Computed values

When SnP$_4$O$_{12}$ (No. 60) is calculated with r²SCAN, the electron effective mass along [100] is 0.66 mₑ, the effective electron mass in the c direction is 0.76 mₑ and the electron effective mass along b is 1.2 mₑ. When rubidium hydroxide (No. 36) is calculated with r²SCAN, the electron effective mass along [100] is 0.41 mₑ, the electron effective mass along b is 0.42 mₑ and the effective electron mass in the c direction is 0.42 mₑ. When berlinite (AlPO4) (P3121) is calculated with r²SCAN, the electron effective mass in the ab plane is 0.52 mₑ and the effective electron mass in the c direction is 0.51 mₑ. When BeInCl3 (C2/m) is calculated with r2SCAN+rVV10, the electron effective mass m* parallel to the reciprocal axis a* is 0.35 mₑ, the electron effective mass along b is 0.53 mₑ and the effective electron mass in the c direction is 1.2 mₑ. We ran r²SCAN on Sr$_2$HfO$_4$ (No. 138) and found that its electron effective mass in the ab plane is 0.40 mₑ and its effective electron mass in the c direction is 4.8 mₑ. We ran r²SCAN on Cs$_3$NaIrO$_6$ (No. 167) and found that its electron effective mass in the ab plane is 6.1 mₑ and its effective electron mass in the c direction is 5.7 mₑ. We ran r2SCAN+U on FeAu$_3$O$_6$ (No. 12) and found that its conduction-band effective mass at 16° from [101] is 0.49 mₑ, its electron effective mass along b is 4.4 mₑ and its conduction-band effective mass at 24° from [10$\bar{1}$] is 5.1 mₑ. When K$_2$CaSnSe$_4$ (No. 121) is calculated with r2SCAN+rVV10, the electron effective mass in the ab plane is 0.46 mₑ and the effective electron mass in the c direction is 0.35 mₑ. When ZnSnAsP (No. 160) is calculated with r²SCAN, the electron effective mass in the ab plane is 0.066 mₑ and the effective electron mass in the c direction is 0.11 mₑ. When C8H13F2N3O3S (P21) is calculated with r2SCAN+rVV10, the electron effective mass m$_e$* at 2° from a is 2.3 mₑ and the electron effective mass along a direction 2° from the reciprocal axis c* is 48 mₑ. When Ag3SiF7 (Cm) is calculated with r²SCAN, the electron effective mass along b is 0.59 mₑ, the electron effective mass m$_e$* at 5° from a is 0.60 mₑ and the electron effective mass along a direction 5° from the reciprocal axis c* is 0.68 mₑ. We ran r2SCAN+U+rVV10 on K$_2$Mn$_3$Br$_8$ (No. 12) and found that its electron effective mass along b is 0.73 mₑ, its m$_e$* at 4° from c is 1.0 mₑ and its electron effective mass m* along a direction tilted 4° from the reciprocal axis a* is 1.4 mₑ.